With DFT-r2SCAN, we obtain for Ge5Rh3Sc2 [Cmc21, orthorhombic] a Fermi-level density of states of 0.35 per eV per atom.
With DFT-r2SCAN, we obtain for Hf3Mn2Si4 [C2/m] a slope of ln(magnetic moment) vs. ln(volume) of 2.43 and a K of 132 GPa.
Calculations on InMg3Zn2 [Cmmm, orthorhombic] with DFT-r2SCAN yield a resistivity–mean free path product along the worst axis of 8.96 ×10⁻¹⁶ Ω m².
With DFT-r2SCAN, we obtain for CLaPRu2 [Cmcm, orthorhombic] a real part of the dielectric function at 633 nm of 5.2 and an ε2 at 633 nm of 17.
With r2SCAN+rVV10, we obtain for As4Cl2Cu2S3 [P21/m, monoclinic] an enthalpy of formation of -0.36 eV atom⁻¹.
With DFT-r2SCAN, we obtain for AgHfNZr2 [P4/mmm, tetragonal] a position of the reflectivity dip of 560 nm and a reflectance at the dip of 48 %.
With DFT-r2SCAN, we obtain for Ag3Ba2Sn6 [P-62m, hexagonal] a reflectivity (450 nm) of 61 %, a reflectivity (550 nm) of 58 %, a reflectivity (633 nm) of 62 % and a reflectivity (650 nm) of 62 %.
With r2SCAN+rVV10, we obtain for IPuS [Pmmn, orthorhombic] an enthalpy of formation of -1.78 eV atom⁻¹.
With DFT-r2SCAN, we obtain for Mn4SbSe8 [R-3m, rhombohedral] a band center ε_4p − EF of occupied Se states of -3.20 eV.
With r2SCAN+rVV10, we obtain for C16H16O5 [P21, monoclinic] an electron effective mass mn* (density of states) of 8.6 mₑ, a conduction band effective density of states Nc at 300 K of 6.3e+20 cm^-3, an E_CB2 − E_CB1 of 0.00 eV, a hole effective mass of 13 mₑ, a m*_DOS,h of 7.9 mₑ and a valence band effective density of states Nv at 300 K of 5.6e+20 cm^-3.
Calculations on CsK2CdCl5 [Immm] with r2SCAN+rVV10 shifted to the HSE06 gap yield an absorption threshold for vertical transitions at α = 1 μm⁻¹ of 5.40 eV, a calculated absorption onset relative to the band gap of 0.30 eV, an absorption threshold for vertical transitions at α = 10 μm⁻¹ of 6.05 eV, a direct absorption coefficient at 589 nm of 0.00 per μm and a photovoltaic efficiency limit of a 0.5 μm film from direct optical transitions of 0.0 %.
Calculations on Cs2TlIF2 [P4/mmm] with r2SCAN+rVV10 yield a valence-band hole effective mass within the ab plane of 0.45 mₑ and a hole mass parallel to the c-axis of 0.46 mₑ.
Calculations on Y3Sc2Zn3 [Immm] with DFT-r2SCAN yield an yttrium 4d occupation number per atom of 2.4, a band center ε_4d − EF of occupied Y states of -1.56 eV, a scandium 3d occupation number per atom of 1.9, a band center ε_3d − EF of occupied Sc states of -0.81 eV, a zinc 3d occupation number per atom of 9.9 and a band center ε_3d − EF of occupied Zn states of -7.14 eV.
With DFT-HSE06, we obtain for C16H6O10Ti2 [I4122, tetragonal] a calculated band gap of 3.43 eV.
With r2SCAN+U, we obtain for CaMg2VF8 [Cmmm] a mean V spin magnetic moment including the spin polarization it induces of 3 Bohr magnetons.
With r2SCAN+rVV10, we obtain for C12H14I2N2O8 [P-1] an enthalpy of formation of -0.10 eV atom⁻¹.